Calculated properties

We ran DFT-LDA on tetragonal bismuthyl chloride and found that its me* is 0.34 mₑ. In the lab, SrHfO3 (cubic perovskite, Pm-3m) shows a band gap of 6.1 eV. We ran DFT (PBE) on strontium hafnate (SrHfO3) (P4mm) and found that its theoretical band gap is 3.87 eV. We ran PET-OMat-S (machine-learned potential) on Pb2CGe (P-4m2) and found that its atomic volume is 26.1 Å³/atom. When AlBN2 (P3m1) (+1% biaxial strain parallel to (0001)) is calculated with GW (G0W0@PBE), the theoretical direct band gap is 6.506 eV. When Cu3AsSe4 (I-42m) (+0.75% axial strain in the [001] direction) is calculated with DFT (PBEsol), the N(E) within ~0.2 eV of EF is 0.330 states/eV per atom, the total energy per atom referenced to zero strain is 0.153 meV atom⁻¹ and the uniaxial stress (+ tensile, − compressive) is 0.315 GPa. We ran DFT (PBE) on Na2AgBi3S6 (C2/m) (-1% biaxial strain parallel to (001)) and found that its lattice parameter along the a axis is 20.76 Å, its unit cell dimension b is 4.013 Å, its lattice constant c is 7.194 Å, its crystallographic density Dx is 5.698 g/cc, its average nearest-neighbor distance is 2.801 Å and its shortest Na nearest-neighbour distance is 2.860 Å. When InAlSe3 (P63/mmc) is calculated with DFT (PBE), the crystallographic density Dx is 5.019 g/cc, the average nearest-neighbor distance is 2.587 Å, the lattice parameter along the a axis is 4.218 Å, the lattice constant c is 16.27 Å and the first-shell ⟨d⟩ at the Se site is 2.686 Å. We ran PBE0@PBE on Ge2CO6 (C222) and found that its theoretical direct band gap is 6.271 eV.